We ran GGA-PBE on neutral Sn on the Si site (Sn(Si)) (next to 1 Si and 3 Sn) in Si₅Sn₃ [P-43m] (32-site supercell) and found that its computed width of the largest electronic gap close to EF is 0.336 eV and its computed occupied-unoccupied gap is 0.336 eV.
We ran HSE on Au replacing Mg (Au(Mg)) (6-fold site) in Mg₂O₈Sn₃ [P6₃mc] (sublattice concentration 1/4) and found that its computed width of the largest electronic gap close to EF is 0.933 eV, its computed occupied-unoccupied gap is 0.000 eV, its net spin magnetisation per cell is 1.008 Bohr magnetons and its maximum site-projected spin moment is 0.550 Bohr magnetons.
We ran optB86b-vdW on Mo₃S₈W [Pmm2] and found that its computed width of the largest electronic gap close to EF is 0.763 eV and its computed occupied-unoccupied gap is 0.763 eV.
When a neutral O vacancy (4-fold site) in Ba2LaNbO6 [C2/m] (40-atom cell) is calculated with GGA-PBEsol (remark: doubtful: the moment doesn't fit the electron count, so bands are partly filled on this k-mesh), the computed width of the largest electronic gap close to EF is 2.556 eV and the computed occupied-unoccupied gap is 0.000 eV.